When Zr3Ta2C5 (space group R-3m) is calculated with r2SCAN, the net moment is 0.00 μB per atom.

We ran HSE06 on PbHfS3 (space group Pnma) and found that its computed band gap is 2.16 eV.

When hR24-WB$_{3}$ is calculated with r2SCAN, the energy of formation is -0.31 eV per atom.

When Sr2TeF2 (space group P-3m1) (gap: HSE06, wavelength: 589, thickness: 500) is calculated with r2SCAN with independent particles and HSE06's gap, at 589 nm, the refractive index at 589 nm, if that lies below the direct gap is 2.02 and the birefringence at 589 nm, if that lies below the direct gap is 0.058.

When the (211) beta-FeB surface (space group Pnma) is calculated with r2SCAN, the surface energy is 2.41 J/m².

We ran derived from the RPA on a second structure type (on r2SCAN's orbitals) on hexagonal AcN (space group P6$_{3}$mc) and found that its absolute RPA energy difference from the rock-salt form is 25 meV per atom.

We ran r2SCAN on Ca3ScAl8 (space group R3m) and found that its energy of formation is -0.38 eV per atom.

We ran r2SCAN on monoclinic HfSi$_{2}$O$_{6}$ (space group C2/c) and found that its volume is 12.7 Å³ per atom.

We ran r2SCAN+U on triclinic V$_{2}$LuO$_{6}$ (space group P$\bar{1}$) and found that its largest atomic moment is 0.70 μB and its magnetisation is 0.00 T.

When the (041) orthorhombic MoHoB$_{4}$ surface (space group Pbam) is calculated with r2SCAN, the work function is 4.08 eV.

We ran r2SCAN on L12 AlTi$_{3}$ and found that its density is 4.27 g/cm³, its energy above competing phases is 28 meV/atom and its states at Fermi level is 0.95 per eV per atom. As measured, AlTi3 (P63/mmc) has a density of 4.2 g/cm³.

We ran r2SCAN on orthorhombic Ba$_{4}$S$_{3}$Cl (space group Cmmm) and found that its bulk modulus is 42 GPa.